Simulation summary

| formula | system | method | remark | net Bader charge of the adsorbate [e] | work-function difference between the surface with and without the adsorbate [eV] | maximum harmonic vibrational wavenumber of the adsorbate [cm⁻¹] |
|---|---|---|---|---|---|---|
| MoI4 on H-precovered Mo(110) (10.7 H/nm²) | 1.12 nm² surface supercell | rev-vdW-DF2 | it may split as it lands | -0.84 | -0.03 | 216 |
| atomic H adsorbed on Co/Si-terminated CoSi(100) precovered with 3.2 Me-amd per nm² | 1.56 nm² cell, Me-amd: N,N'-dimethylacetamidinate | rev-vdW-DF2 | the layer rearranges into a lower form than its reference | -0.26 | 0.06 | 1809 |